First-principles data

Within r2SCAN meta-GGA, B on Ga's site next to a vacancy of Ga in wurtzite GaN (space group P63mc) (charge -1, C1 symmetry, local vibrational mode: the 6th highest of 6 found about its light atoms, mostly of atoms other than the defect's B, in a phonon gap) (remark: its lab check passed, but had no case like this) is found to have a harmonic vibrational frequency shift on substituting ¹⁰B for the defect's ¹¹B of 1.4 cm⁻¹ and a change in harmonic vibrational frequency upon ¹⁵N labeling of one ¹⁴N located 1.59 Å from the B of the defect of -6.1 cm⁻¹. Within r2SCAN meta-GGA, the $\mathrm{H_{i}}$–$\mathrm{O_{P}}$ center in zinc-blende indium phosphide (space group F-43m) (charge +2, Cs symmetry, local vibrational mode: the highest of 5, mainly a stretch of O-H) (remark: the structure may be metastable in r2SCAN) is found to have a H→D isotope shift of the defect's harmonic vibrational frequency of -984.1 cm⁻¹, a harmonic H/D frequency ratio with the defect's H replaced by D of 1.374 and a ν$_{harm}$(¹⁸O) − ν$_{harm}$(¹⁶O) for isotopic substitution of the defect O of -11.8 cm⁻¹. Within r2SCAN meta-GGA, B on Al's site next to a vacancy of N in wurtzite AlN (space group P63mc) (charge +2, Cs symmetry, local vibrational mode: the highest of 2) is found to have a harmonic vibrational frequency shift on substituting ¹⁰B for the defect's ¹¹B of 28.1 cm⁻¹.